Mg2V2O7 (C2/c) was studied in HSE06, where its calculated least direct gap equals 4.85 eV. Within r2SCAN, orthorhombic ordered Cs₀.₇₅Na₀.₂₅Pb (#63) is found to have a density of 5.74 g/cm³, an energy above competing phases of -17 meV/atom and a cohesive energy of 2.20 eV/atom.